Simulation summary

Q: What does LAK on r²SCAN geometries give for an O atom (bonded to 2 In, 1 Ga and 1 Zn; 3.53 Å from the defect) at an O vacancy holding one H (charge -1; as H on metal; the missing O was bonded to 1 In and 3 Zn; nearest metals In at 1.6 Å, In at 1.8 Å, Zn at 2.0 Å, Zn at 3.6 Å and In at 3.9 Å) in melt-quenched amorphous InGaZnO4 (quench rate 270 K/ps) (remark: such values missed their lab check; a learned potential made the glass; metals trap two of the electrons, and in HSE06 such forms are almost never as stable as charge +1; includes a lasting rearrangement of the glass)?
A: The quadrupole coupling C_Q of ¹⁷O is -3.57 MHz.